optB88-vdW//rev-vdW-DF2 predicts that H2O* dissociation to OH* + H* on O/Mo(110) with 15.2 O atoms/nm² (periodic surface cell of 1.12 square nanometres) (remark: the same calculation in rev-vdW-DF2 missed its lab check on clean surfaces' barriers; the barrier may be too high, as the path starts above the reactants' lowest state; the surface itself rearranges; the layer rearranges into a higher form than its reference, and a lower one may exist) has an energy of the transition state relative to the gas-phase reactant of 3.11 eV and an energy of the transition state less that on the clean surface, both relative to the gas of 3.40 eV.